MoRu₂Cu (space group P4/mmm) was studied in PET-OMat-S (machine-learned potential), where its volume per atom equals 13.9 Å³/atom.

Within GGA-PBEsol, ordered Ta₃Al₀.₅Ga₀.₅ (space group Pm-3) is found to have a volume per atom of 17.0 Å³/atom.

MgSc₂Co₂ (space group Immm) (at 1.5 gigapascals) was studied in PET-OMat-S (machine-learned potential), where its volume per atom equals 16.6 Å³/atom.

AlBN2 (space group Cm) (+0.5% biaxial strain in the (010) plane) was studied in rev-vdW-DF2, where its volume per atom equals 8.9 Å³/atom.

SrH4O2Br2 (space group C2/m) was studied in MS0, where its volume per atom equals 21.3 Å³/atom.

Within PET-OMat-S (machine-learned potential), YNbSi (space group P4/nmm) is found to have a volume per atom of 20.9 Å³/atom.

Within r2SCAN-L, wurtzite MgSe (space group P63mc) (+2.4% biaxial strain in the (11-20) plane) is found to have a volume per atom of 26.6 Å³/atom.

Within r²SCAN, YSH (space group P6₃/mmc) (ε_biax = -2% in the (11-20) plane) is found to have a volume per atom of 14.7 Å³/atom.